{"compound": "short-circuited Pt(001)/PbTiO3(001)/Pt(001) capacitor with a tetragonal P4mm film", "system": "17 cation planes thick, ending in PbO, fcc Pt strained to fit the film, abrupt single-domain model, with La in place of all the outermost cations at its top interface, polarized away from the top interface, at the interface that the polarization points away from", "method": "r2SCAN+rVV10", "remark": "not checked against measurements", "areal density of contacts between lanthanum in the film and platinum in the electrode [per nm²]": 26.6, "shortest contact distance between film La and electrode Pt atoms [Å]": 3.43, "mean contact distance between the film's lanthanum and the electrode's platinum atoms [Å]": 3.44}